compound, space group, theory, result, experiment
tetragonal HgCa3Ge, P4/nmm, "r2SCAN, from the Fermi surface", ⟨ħω_p⟩ 3.44 eV, -
monoclinic Cs2Ge2Se5, C2/c, r2SCAN+rVV10, volumetric mass density 4.28 g/cm³; E_compound − E_competing phases -25 meV/atom; cohesive energy per atom 3.42 eV atom⁻¹, Cs2Ge2Se5 (monoclinic): density = 4.26 g/cm³ (calculated from X-ray cell)